Calculated properties

formula  space group  case  theory  remark  substitution energy [eV]
Ti3Se4  No. 176  sulfur dopant on a selenium site (4-fold site), on 1 of 16 sublattice sites  BLYP  doubtful: it includes the strain energy of another functional's geometry  -0.5
LaAlO3  No. 74  zinc dopant on an aluminum site, on 1 of 8 sublattice sites  PBE+D3(BJ)  doubtful: it includes the strain energy of another functional's geometry  6.4
Al2CS  No. 160  phosphorus dopant on a carbon site, on 1 of 7 sublattice sites  DFT-PBEsol  -  -0.9
C16 Zr2Ni  -  hafnium dopant on a zirconium site, on 1 of 16 sublattice sites  MACE-MPA-0 (machine-learned potential)  -  0.0